Simulation summary

Task: estimate the LAK ΔSCF on r2SCAN geometries result for an O atom (neighbours Ga at 1.89 Å (which has 4 O), Zn at 1.97 Å (4 O), Zn at 2.06 Å (4 O), In at 2.15 Å (5 O)) in amorphous In-Ga-Zn oxide (In:Ga:Zn = 1:2:1) (defect-free, quenched sample 2) (remark: not checked against measurements; a learned potential made the glass).
Answer: O 1s core-level shift (CLS) from the mean O binding energy in the pristine film 0.63 eV

Task: estimate the ωB97M-V without VV10//ωB97X-D3(BJ) result for gaseous SnCl2(NMe3) (name: dichloro(trimethylamine)tin) (remark: not checked against measurements).
Answer: average static electronic dipole polarizability 17.7 Å3

Task: estimate the rev-vdW-DF2 result for the band of the symmetric C-H stretch of CH2 bonded to two C (mixed with the symmetric C-H stretch of CH3 bonded to C; one mode per cell) at the reacting site after the step O-H* + Si(nPr)Cl3 → O-Si(nPr)Cl2* + HCl on α-cristobalite SiO2(101) with 4.9 single silanols per nm² (1.6 nm² cell) (remark: the product may have lower forms).
Answer: mean length of the bonds involved in the stretch 1.105 Å

Q: What does rev-vdW-DF2//r2SCAN+rVV10 give for the ligand transfer F* + Al(CH3)3 → CH3* + AlF(CH3)2, which hands CH3 to a top Ca atom (originally bonded to 7 F) on (111) CaF$_2$ (1.52 nm² surface cell) (remark: not checked against measurements)?
A: The initial-state adsorption energy E$_{ads}$ (negative values indicate binding) is -1.26 eV.